DFT results

r2SCAN meta-GGA gives zinc tellurite (space group #61) an energy of formation of -1.3 eV/atom. In the lab, ZnTeO3 (Pbca) shows a formation enthalpy of -717.4 kJ/mol (crystalline).

r2SCAN+rVV10 predicts that B9P11 (space group #6) has an energy of formation of -0.3 eV/atom.

r2SCAN meta-GGA gives Gd2Re2Ni15 (space group #166) an energy of formation of -0.1 eV/atom.

r2SCAN+D4 gives LiAlAsCl7 (space group #186) an energy of formation of -1.5 eV/atom.

GGA-PBE predicts that CaMoF5 (space group #15) has an energy of formation of -2.9 eV/atom.

r2SCAN+U gives Li2MnCrO4 (space group P-1) an energy of formation of -2.3 eV/atom.

r2SCAN meta-GGA predicts that Ca3C2O5(SO4)2 (space group #3) has an energy of formation of -2.2 eV/atom.

r2SCAN meta-GGA predicts that LiMn5Au3 (space group Amm2) has an energy of formation of -0.3 eV/atom.